B$_2$AsP (P$\bar{4}$m2, no. 115) / HSE (remark: doubtful: it includes the strain energy of another functional's geometry) / ΔH$_{mix}$ relative to BP (F$\bar{4}$3m) and BAs (F$\bar{4}$3m) 19.67 meV atom⁻¹